{"formula": "amorphous SiO2 surface with an OH density of 4.1 nm⁻²", "case": "reaction O-H* + HfCl4 → O-HfCl3* + HCl at a full inhibitor layer of (tert-butyl)(dimethylamino)dimethylsilane (bound by SiMe2(tBu)(NMe2) + H* → SiC6H15* + C2H7N; 2.1 per nm²), 10 Pa gas pressure, 1.45 nm² cell", "xc": "transition-state theory on optB88-vdW//r2SCAN+rVV10", "remark": "not checked against measurements; one patch of a glass that a learned potential made; the slab has a lower form; with estimated vibrations", "Arrhenius Ea of the reaction from the adsorbed state at 250 °C [eV]": 0.79, "log10(k/s⁻¹) from the adsorbed state at 250 °C": 5.5, "log10 of the backward rate constant (s⁻¹) at 250 °C": 11.3, "log10 of the probability of reaction per gas-surface collision at 250 °C": -3.8}
{"formula": "Cu (111), bare", "case": "reaction HfCp(NMe2)3 → C11H22HfN3* + H* (by C-H scission; HfCp(NMe2)3 = (cyclopentadienyl)tris(dimethylamido)hafnium) at a full inhibitor layer of isopropanol (bound by iPrOH → C3H7O* + ½ H2; 3.4 per nm²), 10 Pa gas pressure, 1.48 nm² cell", "xc": "transition-state theory on r2SCAN+rVV10", "remark": "not checked against measurements; the inhibitors move aside, over an unknown barrier; with estimated vibrations", "Arrhenius Ea of the reaction from the adsorbed state at 250 °C [eV]": 1.01, "lg(A/s⁻¹) for the forward reaction of the adsorbed reactant, T = 250 °C": 12.7, "log10(k/s⁻¹) from the adsorbed state at 250 °C": 3.0, "log10 of the probability of reaction per gas-surface collision at 250 °C": -10.8}
{"formula": "amorphous HfO2 surface with an OH density of 6.7 nm⁻²", "case": "reaction O-H* + Y(MeCp)3 → O-Y(MeCp)2* + MeCpH (Y(MeCp)3 = tris(methylcyclopentadienyl)yttrium) at a full inhibitor layer of (dimethylamino)trimethylsilane (bound by SiMe3(NMe2) + H* → SiC3H9* + C2H7N; 2.5 per nm²), 10 Pa gas pressure, 1.19 nm² cell", "xc": "transition-state theory on ωB97M-V//r2SCAN+rVV10", "remark": "not checked against measurements; a surface atom is drawn up, over an unknown barrier; an unconfirmed saddle; one patch of a glass that a learned potential made; with estimated vibrations", "Arrhenius Ea of the reaction from the adsorbed state at 250 °C [eV]": 2.54, "log10(k/s⁻¹) from the adsorbed state at 250 °C": -13.4, "log10 of the backward rate constant (s⁻¹) at 250 °C": 6.2, "log10 of the probability of reaction per gas-surface collision at 250 °C": -22.4}
{"formula": "Ru (0001), bare", "case": "reaction C4H11O3Si* + H2 → Si(nBu)(OH)3 + H* at a full inhibitor layer of butyltrihydroxysilane (bound by Si(nBu)(OH)3 → SiC4H11O3* + ½ H2; 5.1 per nm²), 10 Pa gas pressure, 1.57 nm² cell", "xc": "transition-state theory on optB88-vdW//r2SCAN+rVV10", "remark": "r2SCAN+rVV10 missed its lab check on layers' densities and losses", "Arrhenius Ea of the reaction from the adsorbed state at 250 °C [eV]": 0.63, "log10(k/s⁻¹) from the adsorbed state at 250 °C": 6.8, "log10 of the probability of reaction per gas-surface collision at 250 °C": -10.7}
{"formula": "non-crystalline Al2O3 with an areal fluorine density of 7.2 atoms nm⁻²", "case": "reaction Hf(OtBu)4 → Hf(OtBu)3* + OtBu* (Hf(OtBu)4 = tetrakis(tert-butoxo)hafnium), 10 Pa gas pressure, 2.22 nm² cell", "xc": "transition-state theory on ωB97M-V//r2SCAN+rVV10", "remark": "r2SCAN+rVV10 missed its lab check on sticking probabilities; a higher saddle may lie on the way; an unconfirmed saddle; includes a rearrangement of the surface; one patch of a glass that a learned potential made; the slab has a lower form; with estimated vibrations", "Arrhenius Ea of the reaction from the adsorbed state at 250 °C [eV]": 0.25, "log10(k/s⁻¹) from the adsorbed state at 250 °C": 12.3}
{"formula": "W (110), bare", "case": "reaction HfCl4 → HfCl3* + Cl* at a full inhibitor layer of (3-aminopropyl)triethoxysilane (bound by APTES → SiC7H18NO2* + C2H5O*; 1.3 per nm²), 10 Pa gas pressure, 1.48 nm² cell", "xc": "transition-state theory on r2SCAN+rVV10", "remark": "not checked against measurements; from a constrained structure, not a true saddle; the inhibitors move aside, over an unknown barrier; the reference layer relaxed to a lower form; the top may be a constrained point on the way into the layer; with estimated vibrations", "Arrhenius Ea of the reaction from the adsorbed state at 250 °C [eV]": 0.35, "lg(A/s⁻¹) for the forward reaction of the adsorbed reactant, T = 250 °C": 11.6, "log10(k/s⁻¹) from the adsorbed state at 250 °C": 8.2, "log10 of the backward rate constant (s⁻¹) at 250 °C": -1.4, "log10 of the forward rate per site in s⁻¹ at 250 °C, ignoring the reverse reaction": -0.4}
{"formula": "clean (100)-oriented TiN surface", "case": "reaction [C4H7O]* + Mo(CO)6 → [C4H7O]Mo(CO)5* + CO at a full inhibitor layer of butanal (bound by butanal → C4H7O* + ½ H2; 5.6 per nm²), 10 Pa gas pressure, 1.78 nm² cell", "xc": "transition-state theory on optB88-vdW//r2SCAN+rVV10", "remark": "not checked against measurements; an unconfirmed saddle; with estimated vibrations", "Arrhenius Ea of the reaction from the adsorbed state at 250 °C [eV]": 2.65, "log10(k/s⁻¹) from the adsorbed state at 250 °C": -14.9, "log10 of the backward rate constant (s⁻¹) at 250 °C": 9.5, "log10 of the probability of reaction per gas-surface collision at 250 °C": -25.3}
{"formula": "a-Si3N4 surface bearing 4.3 NH2 groups and 4.3 NH groups per nm²", "case": "reaction N-H* + Ir(MeCp)(chd) → N-Ir(chd)* + MeCpH (Ir(MeCp)(chd) = (1,3-cyclohexadiene)(methylcyclopentadienyl)iridium), 10 Pa gas pressure, 1.16 nm² cell", "xc": "transition-state theory on r2SCAN+rVV10", "remark": "this method missed its lab check on sticking probabilities; a higher saddle may lie on the way; its edge-sharing tetrahedra may be unusually reactive; one patch of a glass that a learned potential made; the slab has a lower form", "Arrhenius Ea of the reaction from the adsorbed state at 250 °C [eV]": 1.73, "lg(A/s⁻¹) for the forward reaction of the adsorbed reactant, T = 250 °C": 12.0, "log10(k/s⁻¹) from the adsorbed state at 250 °C": -4.7, "log10 of the probability of reaction per gas-surface collision at 250 °C": -14.8}